- TiN(111) covered by a complete O layer continuing the N sublattice, with H on one third of the O atoms, dichlorobis(cyclopentadienyl)hafnium adsorbed, in-plane cell area 0.93 nm²: transition-state theory on r2SCAN+rVV10 (remark: not checked against measurements) Arrhenius desorption activation energy of the intact molecule at 250 °C 0.97 eV, log10(A_des / s⁻¹) for molecular desorption at 250 °C 18.0, log10 of the rate coefficient for molecular desorption in s⁻¹ at 150 °C 6.4, log10 of the rate coefficient for molecular desorption in s⁻¹ at 250 °C 8.6, log10 of the rate coefficient for molecular desorption in s⁻¹ at 350 °C 10.1, log10 of the rate coefficient for molecular desorption in s⁻¹ at 450 °C 11.2